r2SCAN meta-GGA gives Au2Ba5 in C2/c a D(EF) with spin-orbit interaction of 1.01 per eV per atom. r2SCAN meta-GGA gives Ga2Co3V3 in R3m a 3d orbital population per V atom (occupied states) of 3.9, an occupied V 3d band centre relative to EF of -2.27 eV, a 3d orbital population per Co atom (occupied states) of 7.8, an occupied Co 3d band centre relative to EF of -2.50 eV, a 4s orbital population per Ga atom (occupied states) of 1.2 and an occupied Ga 4s band centre relative to EF of -7.98 eV. r2SCAN meta-GGA gives PtBiCa2O6 in P2_1/c a calcium electric field gradient (Vzz) of -3.01 ×10²¹ V/m², an asymmetry parameter η of the Ca EFG tensor of 0.66, a magnitude of the Ca quadrupole coupling constant of 2.97 MHz, a frequency of the uppermost Ca NQR line of 0.608 MHz, a bismuth electric field gradient (Vzz) of -6.60 ×10²¹ V/m² and an asymmetry parameter η of the Bi EFG tensor of 0.61. r2SCAN meta-GGA gives Zn2PdHf3 in P4mm a hafnium 5d density of states at the Fermi energy per eV per hafnium atom of 0.77, a palladium 4d density of states at the Fermi energy per eV per palladium atom of 0.16 and a zinc 3d density of states at the Fermi energy per eV per zinc atom of 0.015.